DFT results

Formula	Case	Functional	Result
water-solvated [Ta(C<sub>3</sub>H<sub>2</sub>O<sub>4</sub>)(OH)<sub>3</sub>(H<sub>2</sub>O)] complex	distorted octahedral, singlet, ligand bound by 2 carboxyl O; ligand, in any protonation state: malonate	ωB97M-V/SMD//B3LYP-D4 with no outer waters	q<sub>IAO</sub>(Ta) 2.01 e; intrinsic atomic orbital charge on the malonate ligand -1.18 e; IAO-derived charge of the aquo ligand 0.19 e; average IAO charge per hydroxide ligand -0.34 e; maximum hydrogen IAO charge 0.445 e
water-solvated [Ta(HCO<sub>3</sub>)(OH)<sub>4</sub>(H<sub>2</sub>O)] complex	distorted octahedral, singlet, ligand bound by 1 O, protonated at O; ligand, in any protonation state: carbonate	ωB97M-V/SMD//B3LYP-D4 with no outer waters	q<sub>IAO</sub>(Ta) 2.01 e; intrinsic atomic orbital charge on the carbonate ligand -0.7 e; average IAO charge per hydroxide ligand -0.37 e; IAO-derived charge of the aquo ligand 0.19 e; maximum hydrogen IAO charge 0.443 e
water-solvated [Ta(C<sub>3</sub>H<sub>6</sub>NO<sub>3</sub>)(OH)<sub>4</sub>] complex	octahedral, singlet, ligand bound by 1 alcohol O and 1 carboxyl O, protonated at amine N; ligand, in any protonation state: L-serinate	ωB97M-V/SMD//B3LYP-D4 with no outer waters	q<sub>IAO</sub>(Ta) 1.97 e; intrinsic atomic orbital charge on the L-serinate ligand -0.24 e; average IAO charge per hydroxide ligand -0.43 e; maximum hydrogen IAO charge 0.412 e
aqueous [TaF5(H2O)2]	capped octahedral, singlet	ωB97M-V/SMD//B3LYP-D4 with no outer waters	q<sub>IAO</sub>(Ta) 2.25 e; ⟨q<sub>IAO</sub>⟩ of the F ligands -0.53 e; mean IAO charge of the aqua ligands 0.21 e; maximum hydrogen IAO charge 0.448 e